DFT results

With r2SCAN, we obtain for orthorhombic Zr₃Co₃Zn (Cmcm) an ε2 at 0.5 eV excluding the intraband (Drude) term of 71, an ε2 at 0.75 eV excluding the intraband (Drude) term of 56, an ε2 at 1 eV excluding the intraband (Drude) term of 44, an ε2 at 1.25 eV excluding the intraband (Drude) term of 36, an ε2 at 1.5 eV excluding the intraband (Drude) term of 33 and an ε2 at 2 eV excluding the intraband (Drude) term of 26.